Simulation summary

Q: What does r²SCAN give for intermetallic Y3NiIn5(10-10) (P-62m, no. 189) (t_film = 6.4 Å)?
A: The theoretical energy gap is 0.00 eV.

Q: What does r²SCAN+SOC give for Ir2Si (iridium silicide) (Fm-3m, no. 225)?
A: The theoretical energy gap is 0.00 eV.

Q: What does TM give for intermetallic RuCuGa2(110) (P4/mmm, no. 123) (t_film = 4.4 Å)?
A: The theoretical energy gap is 0.00 eV.

Q: What does HISS+SOC give for Ti4TaMo3C6 (titanium tantalum molybdenum carbide) (P1, no. 1)?
A: The theoretical energy gap is 0.00 eV.

Q: What does optB86b-vdW give for CuAgIrBr6 (copper silver iridium bromide) (R3, no. 146)?
A: The theoretical energy gap is 0.00 eV.

Task: estimate the HSE06 result for a film with its surfaces parallel to the (110) planes of intermetallic Zr2FeIn (thickness ≈ 9 Å, indices referred to the ordered cell, Sn substituted for the outermost In).
Answer: theoretical energy gap 0.00 eV

Task: estimate the PBEsol result for Ba3SrNi2H8 (barium strontium nickel hydride) (Amm2, no. 38).
Answer: theoretical energy gap 0.59 eV

Q: What does HSE06 give for the (101) surface of CaV2Ga4 (I4/mmm) (12.1 Å film)?
A: The theoretical energy gap is 0.00 eV.